First-principles data

C7H5As (space group Pc, No. 7) | r2SCAN+D3(BJ)-ATM | lowest optical phonon at the zone centre (negative if imaginary): 18.55 cm⁻¹ | mean electronic relative permittivity: 3.107 | long-wavelength refractive index (mean over directions): 1.763